Zr3PdPt2ZnGa2 (Amm2) by DFT (r2SCAN) → optical dielectric constant (real part, 633 nm) 9.6, ε2 at 633 nm 29
tetragonal BaRuAgP (P4/nmm) by DFT (r2SCAN) → optical dielectric constant (real part, 633 nm) -0.30, ε2 at 633 nm 14
cubic CsPa2O6 (Fd-3m) by DFT (r2SCAN) → optical dielectric constant (real part, 633 nm) 1.9, ε2 at 633 nm 1.2
hexagonal TiPdZn (P6_3/mmc) by DFT (r2SCAN) → optical dielectric constant (real part, 633 nm) -7.6, ε2 at 633 nm 29
Hf3Nb2Ge3 (P63/mcm) by DFT (r2SCAN) → optical dielectric constant (real part, 633 nm) 6.1, ε2 at 633 nm 25
Sr3Cu2Al9 (Immm) by DFT (r2SCAN) → optical dielectric constant (real part, 633 nm) -4.3, ε2 at 633 nm 24
antiperovskite Sc3SnC by DFT (r2SCAN) → optical dielectric constant (real part, 633 nm) 10, ε2 at 633 nm 18
cubic TiFe3 (Fm-3m) by DFT (r2SCAN) → optical dielectric constant (real part, 633 nm) 7.3, ε2 at 633 nm 22